First-principles data

Within HSE06, a Si dangling bond (backed by three C) with added Br near the interface of nitrided SiO2 on the polar faces of 4H-SiC (0.7 Å into the 4H-SiC from interface 1, the Si face, (0001), of 4H-SiC against nitrided SiO2) (remark: one site in one model; the site was built around H, so may be tight; a lower structure may be missing; its depth differs with its charge; not checked against measurements) is found to have an Eb(Br) at constant q = 0 (vs. free Br atom, Eb > 0 means bound) of 3.21 eV, a Br binding energy Eb (vs. free atom, positive = bound, EF at the 4H-SiC VBM) of 1.67 eV, a binding energy with respect to free atomic bromine for a mid-gap Fermi level in 4H-SiC (positive means favourable) of 3.21 eV and a binding energy relative to an isolated Br atom with the Fermi level at the conduction band minimum of 4H-SiC (positive = bound) of 2.90 eV.

a Si dangling bond (backed by three N) with added Br near the interface of Si3N4 on the polar faces of GaN (1.0 Å into the amorphous Si3N4 from interface 2, the N face, (000-1), of GaN against Si3N4) was studied in r2SCAN (remark: one site in one model; the site was built around H, so may be tight; a lower structure may be missing; the defect moves or rebonds away from this site; not checked against measurements), where its Eb(Br) at constant q = +1 (vs. free Br atom, Eb > 0 means bound) equals 1.60 eV, its Eb(Br) at constant q = 0 (vs. free Br atom, Eb > 0 means bound) equals 2.71 eV, its binding energy with respect to free atomic bromine (positive if favorable) for a Fermi level at the GaN valence band edge equals 1.60 eV, its energy cost of removing the bound Br as a free atom with EF at mid-gap of GaN equals 1.60 eV and its energy cost of removing the bound Br as a free atom with EF at the conduction band edge of GaN equals 2.70 eV.